Simulation summary

formula; system; functional; remark; result
amorphous In-Zn oxide (In:Zn = 1:5); "Zn atom (bonded to 5 O; to 4 O without the defect; 2.76 Å from the defect) at interstitial H (charge -1; as a hydroxyl; nearest metals Zn at 2.0 Å, Zn at 2.3 Å, Zn at 2.5 Å, Zn at 2.5 Å and Zn at 2.8 Å)"; HSE06 on r²SCAN geometries; "such values missed their lab check; a learned potential made the glass; it may ionize in a larger cell; metals trap two of the electrons, and in HSE06 such forms are almost never as stable as charge +1"; quadrupole coupling C_Q of ⁶⁷Zn 17.1 MHz
gallium zinc oxide (amorphous, 1 Ga per 5 Zn); "Zn atom (bonded to 4 O; 3.01 Å from the defect) at an O vacancy holding one H (charge -1; as H on metal; the missing O was bonded to 1 Ga and 2 Zn; nearest metals Ga at 1.5 Å, Zn at 1.5 Å, Zn at 1.9 Å, Zn at 3.1 Å and Zn at 3.2 Å)"; HSE06 on r²SCAN geometries; "such values missed their lab check; a learned potential made the glass; it may ionize in a larger cell; metals trap two of the electrons, and in HSE06 such forms are almost never as stable as charge +1"; quadrupole coupling C_Q of ⁶⁷Zn 31.0 MHz
amorphous In-Zn oxide (In:Zn = 1:3); "Zn atom (neighbours O at 1.97, 2.00 and 2.06 Å; H at 1.63 Å; nearest metal Zn at 2.89 Å; 1.63 Å from the defect) at an O vacancy with one H 3.4 Å away (charge -1; as H on metal; the missing O was bonded to 4 Zn; the metals nearest to the vacant site are In at 1.8 Å, Zn at 1.9 Å, Zn at 1.9 Å, Zn at 2.7 Å and Zn at 3.1 Å)"; LAK on r²SCAN geometries; "such values missed their lab check; a learned potential made the glass; it may ionize in a larger cell; metals trap two of the electrons, and in HSE06 such forms are almost never as stable as charge +1; the sign means little, as η is near 1"; "quadrupole coupling C_Q of ⁶⁷Zn -18.0 MHz; field-gradient asymmetry η 0.98"
amorphous indium gallium zinc oxide with an atomic ratio of In:Ga:Zn = 5:1:6; Zn atom (bonded to 4 O at 1.94 to 1.99 Å) (the higher in coupling of 2 such), pristine structure from quench run 7; r²SCAN with semicore states; "such values missed their lab check; a learned potential made the glass"; quadrupole coupling C_Q of ⁶⁷Zn 21.5 MHz
a-InGaZnO4 (low density, 5.53 g/cc); "Zn atom (bonded to 4 O; 3.50 Å from the defect) at an O vacancy with one H 2.6 Å away (charge -1; as H on metal; the missing O was bonded to 2 In and 1 Zn; the metals nearest to the vacant site are In at 1.5 Å, In at 1.9 Å, Zn at 3.3 Å, Zn at 3.4 Å and Zn at 3.5 Å)"; LAK on r²SCAN geometries; "such values missed their lab check; a learned potential made the glass; the structure isn't a minimum in HSE06; metals trap two of the electrons, and in HSE06 such forms are almost never as stable as charge +1"; quadrupole coupling C_Q of ⁶⁷Zn 28.4 MHz
amorphous indium gallium zinc oxide with an atomic ratio of In:Ga:Zn = 2:1:2; "Zn atom (bonded to 4 O; 3.81 Å from the defect) at an O vacancy holding one H (charge +1; as H on metal; the missing O was bonded to 1 In, 1 Ga and 1 Zn; nearest metals Ga at 1.9 Å, Zn at 2.2 Å, Zn at 2.7 Å, In at 3.0 Å and Ga at 3.7 Å)"; HSE06 on r²SCAN geometries; "such values missed their lab check; a learned potential made the glass; the sign means little, as η is near 1"; quadrupole coupling C_Q of ⁶⁷Zn 22.5 MHz
gallium zinc oxide (amorphous, 1 Ga per 2 Zn); "Zn atom (bonded to 4 O; 2.82 Å from the defect) at interstitial H (charge +1; as a hydroxyl; nearest metals Ga at 2.5 Å, Zn at 2.5 Å, Zn at 2.8 Å, Ga at 3.0 Å and Zn at 3.3 Å)"; LAK on r²SCAN geometries; "such values missed their lab check; a learned potential made the glass; includes a lasting rearrangement of the glass"; quadrupole coupling C_Q of ⁶⁷Zn -12.3 MHz
indium zinc oxide (amorphous, 2 In per 1 Zn); "Zn atom (neighbours O at 1.94, 1.94, 1.97 and 1.99 Å; nearest metal Zn at 2.94 Å; 3.94 Å from the defect) at an O vacancy (charge +2; the missing O was bonded to 4 In; nearest metals In at 2.4 Å, In at 2.4 Å, In at 2.7 Å, In at 2.9 Å and Zn at 3.6 Å)"; LAK on r²SCAN geometries; "such values missed their lab check; a learned potential made the glass"; "quadrupole coupling C_Q of ⁶⁷Zn 22.0 MHz; field-gradient asymmetry η 0.57"
amorphous In-Ga-Zn oxide (In:Ga:Zn = 2:3:1); "Zn atom (bonded to 4 O; 3.42 Å from the defect) at interstitial H (charge -1; as a hydroxyl; nearest metals Zn at 2.4 Å, In at 2.5 Å, In at 2.5 Å, Ga at 2.7 Å and Ga at 2.7 Å)"; DFT-r2SCAN; "such values missed their lab check; a learned potential made the glass; metals trap two of the electrons, and in HSE06 such forms are almost never as stable as charge +1; the sign means little, as η is near 1"; "quadrupole coupling C_Q of ⁶⁷Zn -8.9 MHz; field-gradient asymmetry η 0.97"
amorphous indium gallium zinc oxide with an atomic ratio of In:Ga:Zn = 1:4:1; "Zn atom (bonded to 5 O; 3.00 Å from the defect) at interstitial H (charge +1; as a hydroxyl; nearest metals Ga at 2.4 Å, Ga at 2.4 Å, Ga at 2.8 Å, Zn at 3.0 Å and Ga at 3.1 Å)"; DFT-r2SCAN; "such values missed their lab check; a learned potential made the glass; the sign means little, as η is near 1"; "quadrupole coupling C_Q of ⁶⁷Zn -28.4 MHz; field-gradient asymmetry η 0.97"
amorphous In-Zn oxide (In:Zn = 1:1); "Zn atom (bonded to 4 O; 2.88 Å from the defect) at an O vacancy (charge +2; the missing O was bonded to 2 In and 2 Zn; nearest metals In at 2.2 Å, Zn at 2.3 Å, Zn at 2.5 Å, In at 2.7 Å and Zn at 2.9 Å)"; DFT-r2SCAN; "such values missed their lab check; a learned potential made the glass; includes a lasting rearrangement of the glass"; "quadrupole coupling C_Q of ⁶⁷Zn 20.9 MHz; field-gradient asymmetry η 0.07"
gallium zinc oxide (amorphous, 5 Ga per 1 Zn); Zn atom (bonded to 4 O at 1.90 to 2.09 Å), pristine structure from quench run 6; r²SCAN with semicore states; "such values missed their lab check; a learned potential made the glass"; quadrupole coupling C_Q of ⁶⁷Zn 19.0 MHz